| crystal | symmetry | method | result |
|---|---|---|---|
| C<sub>26</sub>H<sub>29</sub>NO<sub>6</sub> | P1 | r²SCAN with spin–orbit coupling | band gap E<sub>g</sub> including spin-orbit coupling (r2SCAN) 3.73 eV |
| CaNp<sub>4</sub>O<sub>12</sub> | C2/m | r²SCAN+U | average Bader charge of Ca 1.63 e; average Bader charge of Np 2.83 e; average Bader charge of O -1.08 e |
| MnAlW<sub>2</sub>O<sub>8</sub> | P-1 | hybrid DFT (HSE06) | magnitude of the largest Mn magnetic moment within atomic spheres 4.04 μB; magnitude of the largest W magnetic moment within atomic spheres 0.37 μB |
| Sc2MnSi2 | C2/m | DFT (r2SCAN) | ħω_p 1.08 eV; rms electron group velocity at E<sub>F</sub> 1.53 ×10⁵ m/s; ρ<sub>0λ</sub> product 76.2 ×10⁻¹⁶ Ω m²; lowest Drude plasma frequency 1.00 eV; ħω_p (max) 1.16 eV; resistivity scaling figure of merit ρλ for the best axis 62.1 ×10⁻¹⁶ Ω m² |
| CsGaSnS<sub>4</sub> | P2<sub>1</sub>/m | r²SCAN+rVV10 | electron effective mass m<sub>n</sub>* (density of states) 1.9 m₀; effective density of states in the conduction band at 300 K 6.5e+19 cm⁻³; energy offset of the second conduction band from the first 0.07 eV; hole eff. mass 1.1 m₀; m<sub>dh</sub>* 2.6 m₀; 300 K effective density of valence-band states N<sub>V</sub> 1.1e+20 cm⁻³ |
| Ba<sub>2</sub>Cu<sub>2</sub>SbO<sub>6</sub> | C2/m | r²SCAN+U | spontaneous magnetization 0.072 T; P(E<sub>F</sub>) -100 % |
| Li<sub>7</sub>NbO<sub>6</sub> | R3 | DFT (r2SCAN) | conduction-band effective mass 4.50 m₀ |
| ZrTaOs | Imma | DFT (r2SCAN) | imaginary part of the interband dielectric function at 0.5 eV 24; imaginary part of the interband dielectric function at 0.75 eV 34; imaginary part of the interband dielectric function at 1 eV 42; imaginary part of the interband dielectric function at 1.25 eV 38; imaginary part of the interband dielectric function at 1.5 eV 37; imaginary part of the interband dielectric function at 2 eV 26 |
| iron(II) ultraphosphate (FeP<sub>4</sub>O<sub>11</sub>) | P2<sub>1</sub>/c | r²SCAN+U | CB effective mass m<sub>e</sub>* at 7° from the a* direction 0.64 m₀; electron effective mass m<sub>e</sub>* along the b direction 0.69 m₀; effective mass m<sub>n</sub>* for electrons 7° away from the c axis 0.76 m₀ |
| SrCo<sub>3</sub>B<sub>2</sub> | P6/mmm | DFT (r2SCAN) | average Bader charge of Sr 1.21 e; average Bader charge of Co -0.09 e; average Bader charge of B -0.47 e |
| HfZr3Pt2 | P4mm | DFT (r2SCAN) | volume 20 Å^3/atom |
| Sc<sub>3</sub>CrAl<sub>3</sub>Ge<sub>2</sub> | P-62m | DFT (r2SCAN) | n(Sc 3d) per atom summed over filled states 1.9; mean energy of the filled scandium 3d states measured from the Fermi level -2.08 eV; n(Cr 3d) per atom summed over filled states 5.2; mean energy of the filled chromium 3d states measured from the Fermi level -2.01 eV; n(Al 3p) per atom summed over filled states 2.3; mean energy of the filled aluminum 3p states measured from the Fermi level -3.50 eV |
| Ni<sub>2</sub>SiP | P2<sub>1</sub>/c | DFT (r2SCAN) | L* (CIELAB colour) 74; CIELAB a* (+ red, − green) 0.00; CIELAB b* (+ yellow, − blue) 4; C* value in CIELAB color space 4 |
| Ti<sub>5</sub>VGa<sub>6</sub> | Immm | DFT (r2SCAN) | shortest Ti–Ga distance 2.74 Å; shortest Ti–V distance 2.74 Å; d<sub>NN</sub>(Ga–Ga) 2.76 Å; d<sub>NN</sub>(Ti–Ti) 2.77 Å |
| Ce2W2N5H | Amm2 | DFT (r2SCAN) | heat of formation -1.1 eV atom⁻¹ |
| SnSbSe | R-3m | r²SCAN+rVV10 | m<sub>h</sub>* (ab plane) 0.45 m₀; hole effective mass along [001] 0.59 m₀ |
| Nb<sub>6</sub>ZnSn | Cmmm | DFT (r2SCAN) | computed energy gap 0.0 eV |
| La4S7 | I-42m | DFT (r2SCAN) | elastic modulus c<sub>11</sub> 127 GPa; elastic modulus c<sub>12</sub> 60.2 GPa; elastic modulus c<sub>13</sub> 48.2 GPa; elastic modulus c<sub>33</sub> 138 GPa; elastic modulus c<sub>44</sub> 37.4 GPa; elastic modulus c<sub>66</sub> 46.4 GPa |
| ScMg<sub>2</sub>Zn<sub>9</sub> | R-3m | DFT (r2SCAN) | ρλ along the worst axis 17.5 ×10⁻¹⁶ Ω m² |
| Sr<sub>2</sub>OIF | Cmme | r²SCAN+rVV10 shifted to the HSE06 gap | n(0) 1.84; ion-clamped dielectric constant 3.37; n(589 nm) 1.87; zero-frequency electronic birefringence Δn(0) 0.064; birefringence (λ = 589 nm) 0.073; Abbe value 30 |
| Li<sub>2</sub>CeYF<sub>8</sub> | I-4 | r²SCAN+U | volume 13 Å^3/atom |
| Y2CrAlC | P4/mmm | DFT (r2SCAN) | shortest Cr–C distance 1.96 Å; shortest Y–C distance 2.49 Å; shortest Y–Al distance 3.17 Å |
| FeIr<sub>3</sub> | P6<sub>3</sub>/mmc | DFT (r2SCAN) | average Bader volume per Fe atom 9.0 Å3; average Bader volume per Ir atom 15.4 Å3 |
| chromium diphosphide (CrP<sub>2</sub>) | C2/m | DFT (r2SCAN) | average Bader volume per Cr atom 8.8 Å3; average Bader volume per P atom 14.4 Å3 |